DFT results

Formula  Space group  Theory  Result
CdPbOCl2  P21/c  r²SCAN+SOC  spin-orbit-induced spin splitting in the valence band 0.00 meV; valence-band spin-splitting constant 0.00 eV Å; spin splitting of the conduction band 0.00 meV; linear spin-splitting coefficient of the conduction band 0.00 eV Å
KBaNbSe4  P21/m  r²SCAN+rVV10  electron effective mass m* 1.20 m0